Compound, Space group, System, Method, Largest principal static electronic refractive index n(0), Single-oscillator energy E_0 [eV]
CuAsSe2, Pnma, -, "r2SCAN with the gap of HSE06, with independent particles", 4.26, 2.5
Sr3Ga2O6, I4/mmm, -, "r2SCAN with the gap of HSE06, with independent particles", 1.90, 8.8
M'-yttrium tantalate, -, -, "r2SCAN with the gap of HSE06, with independent particles", 2.09, 9.9
Sr3Sn2O7, Cmcm, -, "r2SCAN with the gap of HSE06, with independent particles", 1.89, 9.9
AgGa2AsSe2, I-4m2, -, "r2SCAN with the gap of HSE06, with independent particles", 2.92, 2.9
Ba2YAlTe5, Cmc2_1, -, "r2SCAN with the gap of HSE06, with independent particles", 2.62, 4.7
As2Se3, Pnma, -, "r2SCAN with the gap of HSE06, with independent particles", 4.52, 2.8
Ruddlesden-Popper strontium orthotitanate, -, gap: own, "r2SCAN, with independent particles", 2.19, 6.5
RbNa2Ca2Nb5O16, P4/mmm, -, "r2SCAN with the gap of HSE06, with independent particles", 2.09, 7.9
chalcopyrite silver gallium selenide, -, -, "r2SCAN+rVV10 with the gap of HSE06, with independent particles", 2.70, 4.5
Sr2Sn, Pnma, -, "r2SCAN with the gap of HSE06, with independent particles", 3.73, 2.1
Rb2CdSnTe4, I-42m, -, "r2SCAN with the gap of HSE06, with independent particles", 2.71, 4.2
Ra4Al2O7, P2_1/c, -, "r2SCAN with the gap of HSE06, with independent particles", 1.87, 10.1
cubic Pb2ScTaO6, Fm-3m, gap: G0W0, "r2SCAN with the gap of G0W0@r2SCAN, with independent particles", 2.39, 7.3
ordered LiTa0.5Nb0.5O3, R3, -, "r2SCAN with the gap of HSE06, with independent particles", 2.14, 8.4
ordered Ba0.25Sr0.75O, Pm-3m, -, "r2SCAN with the gap of HSE06, with independent particles", 1.85, 9.5
ordered In0.5Ga0.5O, Pbca, -, "r2SCAN with the gap of HSE06, with independent particles", 2.83, 3.4
ordered Sr0.25Ca0.75TiO3, Pm, -, "r2SCAN with the gap of HSE06, with independent particles", 2.22, 7.4
alpha-Al4SiC4, -, gap: G0W0, "r2SCAN with the gap of G0W0@r2SCAN, with independent particles", 2.66, 6.9
Al2SiTe, I-42d, -, "r2SCAN+rVV10 with the gap of HSE06, with independent particles", 3.07, 4.3
BaSrLuBiO6, Pc, gap: own, "r2SCAN, with independent particles", 2.16, 6.0
NaAlTi3O8, Cm, -, "r2SCAN with the gap of HSE06, with independent particles", 2.15, 7.7
1:2 ordered perovskite barium zinc tantalate, -, -, "r2SCAN with the gap of HSE06, with independent particles", 2.07, 9.5
BaZnO2 (barium zincate), P3_121, -, "r2SCAN with the gap of HSE06, with independent particles", 1.91, 8.9